DFT results

CF2 adsorbate on the (0001) surface of α-quartz SiO2 with a geminal silanol coverage of 9.7 per nm², 0.70 intact molecules per nm² / r²SCAN+rVV10 (remark: this method missed its lab check; at best metastable, as a reacted form is lower in r2SCAN+rVV10) / adsorption energy (negative if bound) -0.36 eV